* orthorhombic zinc tin nitride (space group Pna21, No. 33): PET-OMat-S+D3(BJ) (machine-learned potential) volume 13.6 Å³ per atom